Calculated properties

With r²SCAN+rVV10, we obtain for the reaction Sn-O-H* + SiH(NMe2)3 → Sn-O-SiH(NMe2)2* + HNMe2 (next cycle's ligand exchange; following O-H* + SnCl4 → O-SnCl3* + HCl and then O-SnCl3* + H2O → O-SnCl2(OH)* + HCl and then O-SnCl2(OH)* + H2O → O-SnCl(OH)2* + HCl and then O-SnCl(OH)2* + H2O → O-Sn(OH)3* + HCl; the grafted Sn is bonded to one O and one OH of the surface) on (101) surface of α-cristobalite SiO$_{2}$ with 4.9 Q³ silanols per nm² (simulation cell of area 1.63 nm²) (remark: the starting surface has a lower form) a slab HOMO energy vs. vacuum before reaction of -7.86 eV, a lowest unoccupied orbital energy of the unreacted slab on the vacuum scale of -2.91 eV and a change in outward dipole moment per cell from the initial surface to the transition state of 0.38 e Å.